First-principles data

tetragonal CaNi4Zn8 (space group No. 139) by DFT-r2SCAN → electric field gradient Vzz at Ca 2.30 ×10²¹ V/m², EFG asymmetry parameter η at the Ca site 0.00, absolute value of the nuclear quadrupole coupling constant of calcium 2.27 MHz, highest-frequency Ca NQR line 0.487 MHz, electric field gradient Vzz at Ni -3.27 ×10²¹ V/m², EFG asymmetry parameter η at the Ni site 0.02